Computed values

Crystal; Case; Method; Remark; Result
the reaction CH2C* → CH2* + C* on Al/Rh-terminated RhAl(110); -; r2SCAN+rVV10//rev-vdW-DF2; not checked against measurements; surface reaction energy ΔE, each adsorbate in its own cell 1.43 eV
F-terminated wurtzite ZnO(10-10) with 11.9 F/nm²; top Zn atom (originally bonded to 4 F and 1 O) carrying 1 OH (the surface has 1 F fewer), cell area 1.34 nm²; r2SCAN+rVV10; the surface is metastable, as it has a lower form; "Bader net atomic charge (NAC) of Zn 1.42 e; total Bader charge on the ligands -0.63 e; outward atomic displacement of Zn 0.03 Å; shortest bond length between the Zn atom and the surface 1.96 Å; CN of Zn to the surface (remaining bonds, excluding ligands) 4"
amorphous HfO2 with 6.7 OH per 100 Å² of surface; "reaction O-H* + HfCp(NMe2)3 → O-Hf(C5H5)(NMe2)2* + HNMe2 (HfCp(NMe2)3 = (cyclopentadienyl)tris(dimethylamido)hafnium) at a full inhibitor layer of ethanol (bound by EtOH + OH* → C2H5O* + H2O; 5.9 per nm²), 1.19 nm² supercell, gas pressure 10 Pa"; transition-state theory on optB88-vdW//r2SCAN+rVV10; "not checked against measurements; a surface atom is drawn up, over an unknown barrier; an unconfirmed saddle; one patch of a glass that a learned potential made; with estimated vibrations"; "Arrhenius activation energy of the reaction from the adsorbed state at 250 °C 2.40 eV; base-10 logarithm of the unimolecular rate constant from the adsorbed state in s⁻¹ at 250 °C -15.0; log10 of the backward rate constant (s⁻¹) at 250 °C 9.9; log10 of the fraction of impinging molecules that react at 250 °C -25.0"
corundum (Al2O3); interstitial Ru atom (Ru_i), spin magnetic moments of 1 and 0 μB in charge states +3 and +2, respectively, metastable in charge state +3; HSE06; -; "mass-weighted lattice relaxation ΔQ between the +3 and +2 charge states 0.97 amu^½ Å; maximum atomic displacement between charge states +3 and +2 0.08 Å"
thiophene adsorbed on bare anatase TiO2(101); coverage 0.86 per nm², intact; ωB97M-V//r2SCAN+rVV10; not checked against measurements; adsorption energy (negative if bound) -0.72 eV
H/Si(001)-(2×1), H-covered everywhere but the reaction site; "reaction SnH3* + H* → SnH2* + H2(g) (elimination from an adsorbed fragment; the group's H leaves with the other site's H) at neighbouring atoms of two dimers in one row (Ge-SnH3 and Ge-H), surface supercell of 2.36 nm²"; rev-vdW-DF2//r2SCAN+rVV10; "not checked against measurements; the path's product lies well above the lowest"; energy change of reaction, final state = separated products 1.61 eV
H/Si(001)-(2×1), H-covered everywhere but the reaction site; reaction P(SiH3)3(g) → P(SiH3)2* + SiH3* (dissociative adsorption) at the two atoms of one dimer (bare Si and bare Si), surface supercell of 2.36 nm²; r2SCAN+rVV10; not checked against measurements; "pre-reaction adsorption energy, negative when bound -1.40 eV; E(product) − E(separated reactants) -2.65 eV"
Ge in place of one W atom in the top plane of the W(100) surface; -; rev-vdW-DF2; -; "height of the germanium atom over the uppermost atoms of the pristine surface 0.09 Å; displacement Δr of Ge from its nominal lattice site 0.23 Å; distance from the germanium atom to its nearest tungsten neighbor 2.73 Å; partial charge on Ge from Bader analysis -0.35 e; maximum relaxation distance of any host atom 0.28 Å"